First-principles data

DFT-PBEsol run on Sr3Mn2O8 [R-3m] finished: bulk modulus B0 = 90 GPa
DD-r2SCANH run on MgO [Fm-3m] finished: computed band gap = 8.62 eV [lab value: band gap = 7.67 eV (rocksalt, direct)]
PET-OMat-S (machine-learned potential) run on Ni2Ge [P63/mmc], +2% (0001) biaxial strain, out-of-plane dimension fixed finished: strain energy = 12.88 meV atom⁻¹, mean in-plane normal stress in the tension-positive convention = 8.275 GPa
DFT-HSE06 run on ScAu4 [I4/m], +0.8% uniaxial strain along [110] (remark: without LO-TO splitting) finished: highest phonon wavenumber at q = 0 (without LO–TO splitting) = 217 cm^-1
DFT-r2SCAN run on W4GaC2As [P-6m2] finished: heat of formation = 0.15 eV atom⁻¹
DFT-r2SCAN run on Be2Si2P3As [C2] finished: bulk modulus B0 = 96 GPa
mBEEF run on Zr2PdSi2 [Immm] (remark: doubtful: it includes the strain energy of another functional's geometry) finished: heat of formation = -0.97 eV atom⁻¹
DFT-HSE06 run on Ga2AlSbTe3 [Cm] finished: me* = 0.21 m0
SCAN+rVV10 run on BeAg2Br4 [I-42m] finished: me* = 0.30 m0
MACE-MPA-0+D3(BJ) (machine-learned potential) run on BaSrSc2S6 [Cm] finished: G_VRH = 21.83 GPa, Hill Young's modulus EH = 56.24 GPa, polycrystalline Poisson's ratio ν (Hill average) = 0.288, longitudinal sound velocity vl (polycrystalline) = 4.624 km/s, shear sound speed (polycrystalline) = 2.522 km/s, θD^el = 288.2 K
DFT-HSE06 run on TiPd5 [Cmmm] finished: mean atomic volume = 14.8 A^3/atom
DFT-HSE06 run on Mg2Nb2O7 [C2/m] (remark: without LO-TO splitting) finished: highest phonon wavenumber at q = 0 (without LO–TO splitting) = 938 cm^-1
DFT-r2SCAN run on GdSc4 [I4/mmm] finished: net magnetic moment μ = 0.00 μ_B/atom
r2SCAN+SOC run on PtIr2Cu3 [P-6m2], (0001) in-plane biaxial strain of +0.75% finished: near-Fermi-level density of states (DOS, window half-width ≈ 0.2 eV) = 0.973 states/eV per atom, strain energy = 2.463 meV atom⁻¹, mean in-plane normal stress in the tension-positive convention = 3.546 GPa
r2SCAN+rVV10 run on Hf2RuN3 [Immm] finished: mean atomic volume = 11.0 A^3/atom
DFT-HSE06 run on ordered Ge0.125Si0.875C [P-4m2], constrained to the SnSi7C8 lattice finished: computed direct band gap = 2.259 eV
DFT-r2SCAN run on AlB2As2Sb [P3m1] finished: mean atomic volume = 18.3 A^3/atom
HSE06+BSE run on LiO [C2/m] finished: binding energy of the lowest zero-momentum exciton = 2.813 eV, E_opt (first bright exciton) = 4.304 eV
PBEsol+U run on Ti6CO2 [P-31m] finished: near-Fermi-level density of states (DOS, window half-width ≈ 0.2 eV) = 0.758 states/eV per atom
DFT-r2SCAN run on YAgNiGe2 [I-4m2] finished: ρλ along the c-axis = 9.619 10⁻¹⁶ Ω m²
DFT-r2SCAN run on Ta8AlGaGe2 [P422], (001) in-plane biaxial strain of +1.2% finished: strain perpendicular to the (001) plane = -0.827 %
DFT-PBEsol run on ScHfTaO6 [P42nm], [100] axis strained by +4.5%, remaining dimensions unchanged (remark: without LO-TO splitting) finished: highest phonon wavenumber at q = 0 (without LO–TO splitting) = 773 cm^-1
SevenNet-0 (machine-learned potential) run on VNi6Bi [P4/mmm], -1% biaxial strain in the (001) plane (remark: without LO-TO splitting) finished: highest phonon wavenumber at q = 0 (without LO–TO splitting) = 261 cm^-1
DFT-r2SCAN run on famatinite (Cu3SbS4) finished: lattice parameter along the a axis = 5.371 Å, lattice parameter c = 10.74 Å, density = 4.723 g/cc, average nearest-neighbor distance = 2.307 Å, shortest Sb nearest-neighbour distance = 2.439 Å, maximum first-shell Sb–neighbour separation r_max = 2.439 Å [lab value: a = 5.38, c = 10.76 Å (famatinite), density = 4.52 g/cm³ (famatinite, given as specific gravity)]